Simulation summary

Si_As (site 1 of 3) in ordered GaP0.2As0.6Sb0.2 (space group R3m, rhombohedral) (substituted fraction x = 1/12) was studied in OFR2 (remark: doubtful: the moment doesn't fit the electron count, so bands are partly filled on this k-mesh), where its total spin moment per cell equals 0.554 μB and its maximum atom-resolved spin moment equals 0.046 μB. Within PET-OMat-S (machine-learned potential), a ZnTi2N(001) slab (space group Cmcm, orthorhombic) (d_slab = 6.2 Å) is found to have a specific surface energy of 1.66 J/m^2. Within r2SCAN, neutral V_N (site 9 of 9) in BiN9 (space group P-1, triclinic) (40 atoms per supercell) is found to have a total spin moment per cell of 1 μB and a maximum atom-resolved spin moment of 0.179 μB. Neutral Hg_Ti in HgTi2Br4 (space group C2/m, monoclinic) (pure-element reservoirs, 28-atom supercell) was studied in PBEsol (remark: doubtful), where its defect formation energy equals 3.13 eV.